Ag<sub>2</sub>AsBiNi<sub>2</sub>O<sub>12</sub>V<sub>2</sub> in I4<sub>1</sub>/acd (temperature: 150) was studied in r2SCAN+U, where its r2SCAN+U BTE 4ph share of heat-carrying phonon scattering at T = 150 K equals 11.0 % and its mean free path at which the normalized cumulative κ<sub>ph</sub> reaches 0.5 at 150 K in r²SCAN+U BTE calculations equals 8.0 nm.